First-principles data

Calculations on Pd at the Al position (Pd_Al) in alpha-Al2O3 [R-3c, no. 167] (q = -1, S = 1, approximate C3 symmetry) with PBEsol on HSE06 geometries yield a N↑ − N↓ summed over all Al atoms of 0.01 electrons, a N↑ − N↓ summed over all O atoms of 0.73 electrons and a N↑ − N↓ summed over all Pd atoms of 1.26 electrons.

Calculations on Sn at the Si position neighboring Al at the Si position (Sn_Si–Al_Si) in α-quartz SiO2 (q = 0, S = 1/2, approximately C1 symmetry) with r2SCAN on HSE06 geometries (remark: HSE06, which gave the structure, may spread the hole too far) yield a N↑ − N↓ summed over all Al atoms of -0.01 electrons, a N↑ − N↓ summed over all O atoms of 1.02 electrons, a N↑ − N↓ summed over all Si atoms of 0.00 electrons and a N↑ − N↓ summed over all Sn atoms of -0.01 electrons.

With PBEsol on HSE06 geometries, we obtain for Ca at the Al position (Ca_Al) in AlN (+1 charge state, spin-1, near-Cs symmetry) a N↑ − N↓ summed over all Al atoms of 0.03 electrons, a N↑ − N↓ summed over all Ca atoms of 0.09 electrons and a N↑ − N↓ summed over all N atoms of 1.88 electrons.

Calculations on Ti at the Mg position neighboring Al at the Mg position (Ti_Mg–Al_Mg) in MgO (q = 0, S = 3/2, approximately C_2v symmetry) with HSE06 yield a N↑ − N↓ summed over all Al atoms of 0.01 electrons, a N↑ − N↓ summed over all Mg atoms of 0.28 electrons, a N↑ − N↓ summed over all O atoms of 0.49 electrons and a N↑ − N↓ summed over all Ti atoms of 2.22 electrons.

With HSE06, we obtain for La at the Hf position neighboring Al at the Hf position (La_Hf–Al_Hf) in monoclinic HfO2 (q = -1, S = 1/2, approximately C1 symmetry) (remark: this charge is never the stable one) a N↑ − N↓ summed over all Al atoms of 0.00 electrons, a N↑ − N↓ summed over all Hf atoms of -0.03 electrons, a N↑ − N↓ summed over all La atoms of 0.01 electrons and a N↑ − N↓ summed over all O atoms of 1.01 electrons.

Calculations on Al at the Si position neighboring Al at the Si position (Al_Si–Al_Si) in 4H-SiC [P63mc, no. 186] (4H polytype, q = 0, S = 1, two Si(k) sites, near-Cs) with DD-PBE0 on HSE06 geometries (remark: the ground state is unsure; probably depends on the cell's size) yield a N↑ − N↓ summed over all Al atoms of 0.06 electrons, a N↑ − N↓ summed over all C atoms of 1.87 electrons and a N↑ − N↓ summed over all Si atoms of 0.07 electrons.